Calculated properties

Sc8C3NS3 (space group R-3m), Hf substituting for Sc (6-fold site), 1 in 16 / r2SCAN+SOC (remark: doubtful: it includes the strain energy of another functional's geometry) / ΔE_sub: 0.05 eV
TiV5 intermetallic (space group C2/m, monoclinic), (110)-oriented surface, 3.6 Å thick film / DFT (r2SCAN) / E_surf: 2.70 J/m²
In4AlN5 (space group Cm), neutral N vacancy (site 5 of 5), 30-atom cell, from the pure elements / PBEsol+D3 (remark: doubtful: it includes the strain energy of another functional's geometry) / formation energy E_f: 2.68 eV
AgCu3 intermetallic (space group P4/mmm, tetragonal), (110)-oriented surface, 5.7 Å thick film / DFT (LDA) / theoretical band gap E_g: 0.00 eV
wurtzite InN (space group P63mc), Bi substituting for In, 1 in 18 / hybrid DFT (HSE06) / theoretical largest spacing between adjacent energy levels near the Fermi level: 0.628 eV / theoretical electronic gap between occupied and empty levels: 0.628 eV [experiment: undoped InN (P63mc): band gap 0.68 eV (300 K, direct)]
strontium aluminum telluride SrAl2Te4 (space group Cccm, orthorhombic), Se incorporated on the Te sublattice (Se_Te) (site 2 of 2), 1-in-24 replacement / hybrid DFT (HSE06) / theoretical largest spacing between adjacent energy levels near the Fermi level: 2.312 eV / theoretical electronic gap between occupied and empty levels: 2.312 eV
Zr2Co2Sn intermetallic (space group Cmmm, orthorhombic) / DFT-PBEsol / DOS near E_F (about ±0.2 eV): 0.909 states/eV per atom
B20 cobalt monosilicide (space group P213, cubic), W incorporated on the Co sublattice (W_Co), 1-in-16 replacement / DFT (r2SCAN) / ΔE_sub: 2.42 eV
HfV2O7 (space group Pa-3), Sb substituting for Hf, 1 in 4 / DFT-PBEsol (remark: doubtful) / net μ_spin per cell: 0.407 μB / maximum spin magnetic moment on a single atom: 0.056 μB
SiTe2, sheet / DFT-PBEsol / valence band maximum below the vacuum level: 5.00 eV
In3Ga2As4Sb (11-20) surface (space group R3m, rhombohedral), 4.2 Å thick film / DFT (r2SCAN) / theoretical minimum direct band gap: 1.893 eV
SrHgPb (space group P63mc) / mBEEF (remark: doubtful: it includes the strain energy of another functional's geometry) / formation enthalpy: -0.64 eV atom⁻¹
AuAg3In intermetallic (space group R3m, rhombohedral) / SevenNet-l3i5 (machine-learned potential) / frequency of the lowest Γ-point optical mode (negative values denote imaginary frequencies): 23.04 cm^-1
barium calcium germanide BaCa3Ge2 (space group Pmc21, orthorhombic), (110)-oriented surface, 8.6 Å thick film / DFT-PBEsol / valence band maximum below the vacuum level: 2.45 eV
TaV5W6 intermetallic (space group Immm, orthorhombic), (001)-oriented surface, 6.5 Å thick film / PBEsol+DMFT / largest lasting magnetic moment of any d shell in the paramagnetic regime: 0.410 μB / largest instantaneous d-shell magnetic moment: 1.928 μB / m*/m_band: 1.213
InAl3P3As (space group Pmm2), neutral P-on-In antisite, 32-atom cell / OFR2 / theoretical largest spacing between adjacent energy levels near the Fermi level: 0.494 eV